* breakdown of Ru(CO)4* into Ru(CO)3* and CO* on an Ru(0001) surface carrying a preadsorbed O layer of 5.9 atoms per nm², simulation cell of 1.02 nm² in the surface plane: harmonic transition-state theory on r2SCAN+rVV10//rev-vdW-DF2 (remark: the same calculation in rev-vdW-DF2 missed its lab check on clean surfaces' barriers; the layer rearranges into a higher form than its reference, and a lower one may exist; may be too fast, as any rise to the separated fragments isn't counted) log10 of the forward rate constant in s⁻¹ (200 °C) 10.5, log10 of the forward rate constant in s⁻¹ (300 °C) 10.9, log10 of the forward rate constant in s⁻¹ (400 °C) 11.1, log10 of the reaction probability per collision from the gas (300 °C, if the layer doesn't block it) 0.0
* the reaction MoO2(CH3)I* + H* → MoO2I* + CH4* on Mo(111): harmonic transition-state theory on rev-vdW-DF2 (remark: this method missed its lab check on barriers) log10 of the forward rate constant in s⁻¹ (200 °C, per site at unit coverages) 3.3, log10 of the forward rate constant in s⁻¹ (300 °C, per site at unit coverages) 5.1, log10 of the forward rate constant in s⁻¹ (400 °C, per site at unit coverages) 6.4
* Ir(acac)3(ads) → Ir(CH3C(O)CC(CH3)O)(acac)2(ads) + H(ads) on B-precovered Ir(211) (2.2 B/nm²), 1.82 nm² cell, acac: acetylacetonate: harmonic transition-state theory on optB88-vdW//rev-vdW-DF2 (remark: the same calculation in rev-vdW-DF2 missed its lab check on clean surfaces' barriers; may be too fast, as any rise to the separated fragments isn't counted) log10 of the forward rate constant in s⁻¹ (200 °C) 3.0, log10 of the forward rate constant in s⁻¹ (300 °C) 4.8, log10 of the forward rate constant in s⁻¹ (400 °C) 6.1, log10 of the reaction probability per collision from the gas (300 °C) 0.0
* the reaction Rh(EtCp)(chd)* → Rh(cyclo[CH2CHCHCHCHCH])(EtCp)* + H* on Rh(100), chd: 1,3-cyclohexadiene: harmonic transition-state theory on rev-vdW-DF2 (remark: this method missed its lab check on barriers; a lower path, on which other bonds change too, may exist) log10 of the forward rate constant in s⁻¹ (200 °C) 2.8, log10 of the forward rate constant in s⁻¹ (300 °C) 4.5, log10 of the forward rate constant in s⁻¹ (400 °C) 5.7, log10 of the reaction probability per collision from the gas (300 °C) 0.0